{"compound": "Co", "space_group": "Fm-3m", "system": "foreign Cu atom on the (111) crystal face, unreconstructed, with the B step (close-packed, with a triangular microfacet), on the vicinal (332) surface with terraces 11.3 Å wide, one Cu per 7.3 Å of step, relative to Cu in place of a top-layer Co atom in the terrace's middle", "method": "RPBE on rescaled PBEsol geometries", "remark": "not checked against measurements", "site energy of the solute embedded in the step edge in place of one cobalt atom [eV]": -0.25, "relative energy of the solute on a first-layer Co lattice site at the base of the step [eV]": 0.23, "energy of the adatom site at the step, with the extra Co atom at its bulk chemical potential [eV]": -0.04, "site energy as a terrace adatom (extra Co atom referenced to the bulk) [eV]": 0.37}
{"compound": "C", "space_group": "Fd-3m", "system": "interstitial H atom at an intrinsic stacking fault (ISF) on (111), charge +1, relative to its lowest site in the bulk", "method": "r²SCAN (VASP)", "remark": "not checked against measurements; a relaxation didn't converge", "site energy at 8.6 Å from the fault center with 2 C neighbors [eV]": 0.054, "site energy at 9.3 Å from the fault center with 2 C neighbors [eV]": 0.000, "site energy at 10.6 Å from the fault center with 2 C neighbors [eV]": 0.054}
{"compound": "Al3Sc", "space_group": "Pm-3m", "system": "Sc vacancy at the antiphase boundary on (111), with a shift of 1/2[1-10], relative to its site in the bulk", "method": "r²SCAN (VASP)", "remark": "not checked against measurements", "E_site at d = 1.2 Å from the fault center (neighbors: 11 Al, 1 Sc) [eV]": 0.003, "site energy at 3.5 Å from the fault center with 12 Al neighbors [eV]": 0.047, "site energy at 5.9 Å from the fault center with 12 Al neighbors [eV]": 0.094, "site energy at 8.3 Å from the fault center with 12 Al neighbors [eV]": -0.016}